Task: estimate the the RPA on formation and cohesion (on r²SCAN's orbitals) result for Ta4NbRe3 (space group Pmmm).
Answer: E_f (RPA) -0.37 eV/atom and RPA atomization energy per atom 8.23 eV/atom

Q: What does the RPA on formation and cohesion (on r²SCAN's orbitals) give for CaNiAs2 (space group Cmcm) (remark: from grey As)?
A: The E_f (RPA) is -0.68 eV/atom.

Q: What does the RPA on formation and cohesion (on r²SCAN's orbitals) give for Mn7Fe (space group Im-3m) (remark: from α-Mn)?
A: The E_f (RPA) is 0.089 eV/atom.

Q: What does the RPA on formation and cohesion (on r²SCAN's orbitals) give for LaPtGe (space group I4_1md)?
A: The E_f (RPA) is -1.077 eV/atom.

Q: What does the RPA on formation and cohesion (on r²SCAN's orbitals) give for HgAsP (space group I2_12_12_1) (remark: from grey As)?
A: The E_f (RPA) is 0.081 eV/atom.

Q: What does the RPA on formation and cohesion (on r²SCAN's orbitals) give for CeIr2 (space group Fd-3m)?
A: The E_f (RPA) is -0.79 eV/atom.

Q: What does the RPA on formation and cohesion (on r²SCAN's orbitals) give for ZrSbSe (space group Immm) (remark: from hcp Zr)?
A: The E_f (RPA) is -1.075 eV/atom.

Q: What does the RPA on formation and cohesion (on r²SCAN's orbitals) give for Zr2CS MAX phase (remark: from hcp Zr)?
A: The E_f (RPA) is -1.55 eV/atom.

Task: estimate the the RPA on formation and cohesion (on r²SCAN's orbitals) result for Sc5Ru4Pb (space group R-3m).
Answer: E_f (RPA) -0.52 eV/atom and RPA atomization energy per atom 5.42 eV/atom

Task: estimate the the RPA on formation and cohesion (on r²SCAN's orbitals) result for BiInO3 (space group Pna21) (remark: from fcc In).
Answer: E_f (RPA) -1.56 eV/atom

Q: What does the RPA on formation and cohesion (on r²SCAN's orbitals) give for Ti6PtGa (space group Pm-3) (remark: from hcp Ti)?
A: The E_f (RPA) is -0.46 eV/atom.

Task: estimate the the RPA on formation and cohesion (on r²SCAN's orbitals) result for Zr2Si (space group I4/mcm) (remark: from hcp Zr).
Answer: E_f (RPA) -0.80 eV/atom
When Zr2Si (I4/mcm) is measured, the formation enthalpy is -208.5 kJ/mol, or -0.7203 eV/atom (tetragonal).

Task: estimate the the RPA on formation and cohesion (on r²SCAN's orbitals) result for H-phase Ti2CS (remark: from hcp Ti).
Answer: E_f (RPA) -1.37 eV/atom

Task: estimate the the RPA on formation and cohesion (on r²SCAN's orbitals) result for Ruddlesden–Popper K2SrTa2O7.
Answer: E_f (RPA) -2.983 eV/atom

Q: What does the RPA on formation and cohesion (on r²SCAN's orbitals) give for AgAsSe (space group Pnma) (remark: from grey As)?
A: The E_f (RPA) is -0.05 eV/atom.

Q: What does the RPA on formation and cohesion (on r²SCAN's orbitals) give for BaSbO2Cl (space group Cmcm)?
A: The E_f (RPA) is -2.35 eV/atom and the RPA atomization energy per atom is 4.47 eV/atom.